## Rh (Fm-3m), cleavage through a sheet of Fe on Rh sites in the (111) plane, 4.0 Fe per nm² or 1 per 4 primitive cells of the plane, neutral cell, cut between atomic planes 2.19 Å apart
RPBE on rescaled r2SCAN geometries results
remark: not checked against measurements
change in rigid work of separation per Fe atom relative to the pure crystal: 0.07 eV
ideal cleavage strength (rigid separation, estimated at the opening where the r2SCAN stress peaks): 29.2 GPa
peak traction change Δσ_max/σ_max,0 relative to the pure crystal (estimated at the r²SCAN peak opening): -2.0 %